- cubic MgZn7Se8 (space group F-43m, no. 216), substitutional Au impurity at the Mg site (Au(Mg)), ordered alloy: r2SCAN QTAIM charge of the Au atom with the defect in the +1 charge state 0.14 e, QTAIM charge of the Au atom with the defect in the -1 charge state -0.01 e